DFT results

Cd2HgS2Se(11-20) surface (P3m1, No. 156), 8.4 Å thick layer; DFT-PBEsol; EA 4.51 eV
Be2Cd3S4Te (I-4m2), (100) surface, 7.7 Å film; PBE+D3(BJ); EA 3.68 eV
Ba2Te3(110) surface (I41md, No. 109), 7.0 Å thick layer; DFT-HSE06; EA 3.21 eV
KAg2AsO4 (I-42m), (100) surface, 14.7 Å film; PBE+D3; EA 4.72 eV